- wurtzite gallium monophosphide [P6₃mc]: GFN1-xTB (tight binding) elastic constant C44 31.89 GPa, Poisson's ratio (Hill average) 0.263, Vickers hardness (empirical estimate) 5.878 GPa, longitudinal speed of sound in a polycrystal 5.711 km/s, transverse speed of sound in a polycrystal 3.239 km/s, elastic Debye temperature 379.6 K [measured: GaP (F-43m): Poisson's ratio 0.31 (single crystal), Knoop hardness 9.45 GPa (25 g load, varies by ±1550 MPa with indenter orientation), longitudinal speed of sound 6.32 km/s (298 K), transverse speed of sound 3.75 km/s; GaP (zincblende, F-43m): Debye temperature 445 K]
- tetragonal Pb₂Fe₂LaCe [P4mm]: PET-OMat-S (machine-learned potential) elastic constant C44 4.61 GPa
- rhombohedral SnCdMg₃SiO₈ [R3m]: MACE-MPA-0 (machine-learned potential) elastic constant C44 58.97 GPa, Poisson's ratio (Hill average) 0.316, longitudinal speed of sound in a polycrystal 7.007 km/s, transverse speed of sound in a polycrystal 3.632 km/s, elastic Debye temperature 536.9 K
- trigonal WHfN₂ [P3m1]: PET-OMat-S (machine-learned potential) elastic constant C44 24.85 GPa, Poisson's ratio (Hill average) 0.420, longitudinal speed of sound in a polycrystal 4.596 km/s, transverse speed of sound in a polycrystal 1.707 km/s, elastic Debye temperature 242.5 K